DFT results

V2BC in Cmcm, no. 63 was studied in r²SCAN, where its hyperbolic bandwidth equals 0.00 eV, its chroma √(a*² + b*²) equals 7, its CIELAB lightness equals 78, its color coordinate a* equals 3, its b* (yellowness/blueness) equals 6 and its lowest of the three principal plasma energies equals 4.00 eV.

Within r²SCAN, In2Mg5Sr in Immm, no. 71 is found to have a hyperbolic bandwidth of 0.00 eV, a chroma √(a*² + b*²) of 2, a CIELAB lightness of 86, a color coordinate a* of 0.00, a b* (yellowness/blueness) of -2 and a lowest of the three principal plasma energies of 4.33 eV.

Within r²SCAN, Ga3MnMg2 in Cmcm, no. 63 is found to have a hyperbolic bandwidth of 0.00 eV, a chroma √(a*² + b*²) of 3, a CIELAB lightness of 83.2, a color coordinate a* of -2, a b* (yellowness/blueness) of 2 and a lowest of the three principal plasma energies of 2.73 eV.

ZnCaGe in P63/mmc, no. 194 was studied in r²SCAN, where its hyperbolic bandwidth equals 0.00 eV, its chroma √(a*² + b*²) equals 8, its CIELAB lightness equals 81, its color coordinate a* equals -3, its b* (yellowness/blueness) equals 7 and its solar-weighted absorptance of a planar surface equals 48 %.

Within r²SCAN, RhSi in Pnma is found to have a hyperbolic bandwidth of 0.34 eV, a chroma √(a*² + b*²) of 6, a CIELAB lightness of 72, a color coordinate a* of 0.00, a b* (yellowness/blueness) of -6 and a lowest of the three principal plasma energies of 1.22 eV.

SnIn2CdAs4 in I-42m, no. 121 was studied in r2SCAN+rVV10, where its hyperbolic bandwidth equals 0.00 eV, its chroma √(a*² + b*²) equals 7, its CIELAB lightness equals 69, its color coordinate a* equals 1, its b* (yellowness/blueness) equals 7 and its solar-weighted absorptance of a planar surface equals 63 %.

Within r²SCAN, InFe2Sc6 in Immm, no. 71 is found to have a hyperbolic bandwidth of 0.00 eV, a chroma √(a*² + b*²) of 3, a CIELAB lightness of 78, a color coordinate a* of 1, a b* (yellowness/blueness) of 2 and a lowest of the three principal plasma energies of 1.24 eV.

Within r²SCAN, Mo2Ti3Si3 in Amm2, no. 38 is found to have a hyperbolic bandwidth of 0.00 eV, a chroma √(a*² + b*²) of 2, a CIELAB lightness of 78, a color coordinate a* of 1, a b* (yellowness/blueness) of 2 and a lowest of the three principal plasma energies of 1.62 eV.

In3Ba7O2 in Cmmm, no. 65 was studied in r²SCAN, where its hyperbolic bandwidth equals 0.00 eV, its chroma √(a*² + b*²) equals 3, its CIELAB lightness equals 75, its color coordinate a* equals -2, its b* (yellowness/blueness) equals 3 and its lowest of the three principal plasma energies equals 1.30 eV.

Within r²SCAN, Y3Ge7 in Cmmm is found to have a hyperbolic bandwidth of 0.00 eV, a chroma √(a*² + b*²) of 6, a CIELAB lightness of 83, a color coordinate a* of 0.00, a b* (yellowness/blueness) of 6 and a lowest of the three principal plasma energies of 2.73 eV.

Within r²SCAN, Sn2AgSb3 in Cc, no. 9 is found to have a hyperbolic bandwidth of 0.00 eV, a chroma √(a*² + b*²) of 3, a CIELAB lightness of 70.6, a color coordinate a* of -3, a b* (yellowness/blueness) of -1 and a solar-weighted absorptance of a planar surface of 56 %.

Zn3Hf3N in Fd-3m, no. 227 was studied in r²SCAN, where its hyperbolic bandwidth equals 0.00 eV, its chroma √(a*² + b*²) equals 6, its CIELAB lightness equals 76, its color coordinate a* equals 0.00, its b* (yellowness/blueness) equals 6 and its lowest of the three principal plasma energies equals 2.02 eV.

Within r²SCAN, Zn2La4O in I4/mmm, no. 139 is found to have a hyperbolic bandwidth of 0.00 eV, a chroma √(a*² + b*²) of 6, a CIELAB lightness of 82, a color coordinate a* of -5, a b* (yellowness/blueness) of 3 and a lowest of the three principal plasma energies of 2.41 eV.

Within r²SCAN, AlY3C in Pm-3m, no. 221 is found to have a hyperbolic bandwidth of 0.00 eV, a chroma √(a*² + b*²) of 9, a CIELAB lightness of 74, a color coordinate a* of 1, a b* (yellowness/blueness) of -9 and a solar-weighted absorptance of a planar surface of 54 %.

Within r²SCAN, CsCl-type YSb in Pm-3m is found to have a hyperbolic bandwidth of 0.00 eV, a chroma √(a*² + b*²) of 6, a CIELAB lightness of 69, a color coordinate a* of -3, a b* (yellowness/blueness) of -5 and a lowest of the three principal plasma energies of 3.72 eV.

Within r²SCAN, Ag3Pd6Ge in C2/m, no. 12 is found to have a hyperbolic bandwidth of 0.00 eV, a chroma √(a*² + b*²) of 3.8, a CIELAB lightness of 81, a color coordinate a* of 0.00, a b* (yellowness/blueness) of 4 and a lowest of the three principal plasma energies of 4.91 eV.

Within r²SCAN, MgLa3O in Pm-3m, no. 221 is found to have a hyperbolic bandwidth of 0.00 eV, a chroma √(a*² + b*²) of 7, a CIELAB lightness of 85.5, a color coordinate a* of -2, a b* (yellowness/blueness) of 6 and a lowest of the three principal plasma energies of 4.38 eV.

Within r²SCAN, Hf3Si in P42/n, no. 86 is found to have a hyperbolic bandwidth of 0.00 eV, a chroma √(a*² + b*²) of 5, a CIELAB lightness of 77, a color coordinate a* of 0.00, a b* (yellowness/blueness) of 5 and a lowest of the three principal plasma energies of 1.30 eV.

Within r2SCAN+rVV10, Cd4HgO5 in I4/m, no. 87 is found to have a hyperbolic bandwidth of 0.00 eV, a chroma √(a*² + b*²) of 0.0, a CIELAB lightness of 56, a color coordinate a* of 0.00, a b* (yellowness/blueness) of 0.0 and a solar-weighted absorptance of a planar surface of 79 %.

Within r2SCAN+D4, Ti4HfSe10 in P-3m1, no. 164 is found to have a hyperbolic bandwidth of 0.00 eV, a chroma √(a*² + b*²) of 14, a CIELAB lightness of 69, a color coordinate a* of 3, a b* (yellowness/blueness) of 14 and a solar-weighted absorptance of a planar surface of 60 %.

Within r²SCAN, V2GeC in P63/mmc is found to have a hyperbolic bandwidth of 0.00 eV, a chroma √(a*² + b*²) of 7, a CIELAB lightness of 76.3, a color coordinate a* of 4, a b* (yellowness/blueness) of 6 and a lowest of the three principal plasma energies of 4.02 eV.

BiThSb in P4/nmm, no. 129 was studied in r²SCAN, where its hyperbolic bandwidth equals 0.00 eV, its chroma √(a*² + b*²) equals 6, its CIELAB lightness equals 76, its color coordinate a* equals -6, its b* (yellowness/blueness) equals -2 and its lowest of the three principal plasma energies equals 3.34 eV.

BaPtGe3 in I4mm was studied in r²SCAN, where its hyperbolic bandwidth equals 0.00 eV, its chroma √(a*² + b*²) equals 3, its CIELAB lightness equals 76, its color coordinate a* equals 2, its b* (yellowness/blueness) equals -2 and its lowest of the three principal plasma energies equals 3.99 eV.

V2Nb4Si5 in Ibam, no. 72 was studied in r²SCAN, where its hyperbolic bandwidth equals 0.00 eV, its chroma √(a*² + b*²) equals 1, its CIELAB lightness equals 75.7, its color coordinate a* equals -1, its b* (yellowness/blueness) equals 0.0 and its lowest of the three principal plasma energies equals 2.00 eV.